Task: estimate the r2SCAN+rVV10 result for the reaction Se-Se + HF → Se-F + H-Se of one molecule with one Se-Se bond in amorphous-phase GeSe2 (at one 2.36 Å bond picked as typical, with the attacked Se bonded to 1 Se and 1 Ge, and the leaving Se to 1 Ge and 1 Se at an angle of 98° to the bond, with the molecule beside it, before it reacts) (remark: a learned potential made the glass).
Answer: distance from the attacked Se to the leaving Se 2.37 Å, distance from the attacked Se to the molecule's F 5.03 Å, distance from the molecule's F to the transferred H 0.95 Å and distance from the leaving Se to the transferred H 2.32 Å